amorphous SiBCN with 8 at.% H (Si<sub>28</sub>B<sub>24</sub>N<sub>54</sub>C<sub>8</sub>H<sub>10</sub> model), reaction B-C + CH3OH → B-OCH3 + H-C of one molecule with one B-C bond, at one 1.65 Å bond picked for a low transition state, with the attacked B bonded to 2 N and 1 C, and the leaving C to 3 B and 1 Si at angles of 103°, 113° and 117° to the bond by PBE0-D3(BJ) on r2SCAN+rVV10 geometries (remark: not checked against measurements; the glass is a bond-switching model; this glass's gap and easiest reactions may be those of defects) => energy of the unreacted molecule adjacent to the bond vs. the isolated molecule and guest-free glass -0.75 eV
amorphous-phase ZnSnO<sub>3</sub>, reaction Zn-O + H2 → Zn-H + H-O of one molecule with one Zn-O bond, at one 2.06 Å bond picked as typical, with the attacked Zn bonded to 5 O, and the leaving O to 2 Sn and 2 Zn at angles of 104°, 109° and 110° to the bond by rev-vdW-DF2 on r2SCAN+rVV10 geometries (remark: not checked against measurements; a learned potential made the glass; the search is unsure in glasses with a metal) => energy of the unreacted molecule adjacent to the bond vs. the isolated molecule and guest-free glass 0.90 eV